formula	space group	case	theory	remark	result	expt.
Ga4PAs2Sb	Pm, #6	-1.5% biaxial strain in the (100) plane	DFT (PBEsol)	-	energy relative to the unstrained cell 5.418 meV/atom; mean in-plane stress, positive in tension -2.395 GPa	-
Mn4SeTe3	P4mm	+1% biaxial strain in the (001) plane, other dimensions held	r2SCAN+rVV10	-	largest spin moment on one atom 4.046 μB	-
tetragonal barium titanate	P4mm, #99	-	DFT (r2SCAN)	doubtful	lowest optical phonon at the zone centre (negative if imaginary) -127.7 cm⁻¹	-
PbTiO3	I4/mcm	at 4 GPa	DFT (PBE)	-	change in volume -2.194 %	-
cubic boron phosphide	-	+0.75% biaxial strain in the (001) plane	DFT (PBEsol)	-	energy relative to the unstrained cell 1.544 meV/atom; mean in-plane stress, positive in tension 2.759 GPa	-
zinc-blende barium sulfide	-	-	vdW-DF-cx	-	formation energy -2.07 eV per atom	BaS (NaCl type (B1), Fm-3m): formation enthalpy = -440 kJ/mol (298 K)
In3AlO6	R3, #146	-	DFT (PBEsol)	-	shear modulus (Hill average) 77.14 GPa; Young's modulus (Hill average) 202.2 GPa; elastic constant C11 319.5 GPa; elastic constant C12 155.3 GPa; elastic constant C13 111.1 GPa	-
HfZrS4	-	sheet	MS2	-	ionization energy 6.75 eV	-
beta-sodium thioantimonate	-	at 1 GPa	DFT (r2SCAN)	-	electron effective mass 0.86 electron masses	-
Ti3Ta3C4N2	P4mm	-	optB88-vdW	-	density of states within about 0.4 eV of the Fermi level 0.364 states/eV per atom	-
Pd3GaBiS2	R-3m, #166	+3% biaxial strain in the (10-10) plane	DFT (PBE)	-	lattice constant c 14.97 Å; density 7.864 g/cm³; mean distance to the nearest neighbour 2.531 Å; shortest distance from Bi to its first shell of neighbours 2.949 Å; longest distance from Bi to its first shell of neighbours 3.006 Å; strain normal to the (10-10) plane -3.018 %	-
WS2 (tungsten disulfide)	-	sheet	DFT (LDA)	-	ionization energy 5.93 eV	-